Simulation summary

Q: What does DFT (r2SCAN) give for a free-standing 0.65 nm thick (11-20) film of hexagonal MoP (P-6m2) (thickness: 4 atomic layers, adsorbate: H (ordered, top side only), coverage: 5.6 atoms/nm²) (remark: magnetic here, unlike the bulk, perhaps spuriously)?
A: The relaxed interlayer spacing (layers 1 and 2 from the top) is 1.604 Å, the relaxed interlayer spacing (layers 2 and 3 from the top) is 1.597 Å and the relaxed interlayer spacing (layers 3 and 4 from the top) is 1.547 Å.

Q: What does DFT (r2SCAN) give for a free-standing 2.95 nm thick (001) film of NbAs (I41md) (20 atomic layers, unlike faces with the top one Nb-terminated, with 8.3 H atoms/nm² adsorbed in an ordered layer on the top face) (remark: magnetic here, unlike the bulk, perhaps spuriously; not relaxed again in its lowest spin state)?
A: The relaxed interlayer spacing (layers 1 and 2 from the top) is 0.922 Å, the relaxed interlayer spacing (layers 2 and 3 from the top) is 1.971 Å and the relaxed interlayer spacing (layers 3 and 4 from the top) is 0.979 Å.

Task: estimate the DFT (r2SCAN) result for a free-standing 1.66 nm thick (101) film of IrSi (Pnma) (24 atomic layers, both faces Ir-terminated and cut 0.21 Å above the next Si layer) (remark: magnetic here, unlike the bulk, perhaps spuriously).
Answer: relaxed interlayer spacing (layers 1 and 2 from the top) 0.050 Å, relaxed interlayer spacing (layers 2 and 3 from the top) 0.486 Å and relaxed interlayer spacing (layers 3 and 4 from the top) 1.053 Å

Task: estimate the DFT (r2SCAN) result for a free-standing 1.67 nm thick (100) film of cubic PtAl2 (Fm-3m) (11 atomic layers, symmetric Al termination).
Answer: relaxed interlayer spacing (layers 1 and 2 from the top) 1.306 Å, relaxed interlayer spacing (layers 2 and 3 from the top) 1.559 Å and relaxed interlayer spacing (layers 3 and 4 from the top) 1.472 Å

Task: estimate the DFT (r2SCAN) result for a free-standing 3.92 nm thick (0001) film of Ta2N (P-3m1) (24 atomic layers, both faces Ta-terminated and cut 1.26 Å above the next N layer).
Answer: relaxed interlayer spacing (layers 1 and 2 from the top) 1.235 Å, relaxed interlayer spacing (layers 2 and 3 from the top) 1.232 Å and relaxed interlayer spacing (layers 3 and 4 from the top) 2.368 Å

Q: What does DFT (r2SCAN) give for a free-standing 3.09 nm thick (101) film of tetragonal Os2Al3 (I4/mmm) (51-atomic-layer slab with two Al-terminated surfaces, each cleaved 0.59 Å above the underlying Al layer) (remark: magnetic here, unlike the bulk, perhaps spuriously)?
A: The relaxed interlayer spacing (layers 1 and 2 from the top) is 0.311 Å, the relaxed interlayer spacing (layers 2 and 3 from the top) is 0.594 Å and the relaxed interlayer spacing (layers 3 and 4 from the top) is 0.533 Å.

Task: estimate the DFT (PBEsol) result for a free-standing 1.13 nm thick (111) film of cubic Pt (Fm-3m) (thickness: 5 atomic layers, adsorbate: F (ordered, top side only), coverage: 7.5 atoms/nm²).
Answer: relaxed interlayer spacing (layers 1 and 2 from the top) 2.253 Å, relaxed interlayer spacing (layers 2 and 3 from the top) 2.240 Å and relaxed interlayer spacing (layers 3 and 4 from the top) 2.244 Å

Task: estimate the DFT (r2SCAN) result for a free-standing 1.13 nm thick (110) film of cubic ZrN (Fm-3m) (7-layer slab) (remark: magnetic here, unlike the bulk, perhaps spuriously).
Answer: relaxed interlayer spacing (layers 1 and 2 from the top) 1.457 Å, relaxed interlayer spacing (layers 2 and 3 from the top) 1.683 Å and relaxed interlayer spacing (layers 3 and 4 from the top) 1.624 Å

Task: estimate the DFT (r2SCAN) result for a free-standing 0.45 nm thick (10-11) film of hexagonal Ti (P63/mmc) (4 atomic layers, Ti termination top and bottom, bulk-truncated d12 = 0.37 Å) (remark: magnetic here, unlike the bulk, perhaps spuriously).
Answer: relaxed interlayer spacing (layers 1 and 2 from the top) 0.002 Å, relaxed interlayer spacing (layers 2 and 3 from the top) 1.991 Å and relaxed interlayer spacing (layers 3 and 4 from the top) 0.001 Å